Computed values

We ran GFN1-xTB (tight binding) on InGaP2 (space group Cm) and found that its energy of mixing from GaP and InP in the P63mc structure is -143.0 meV/atom.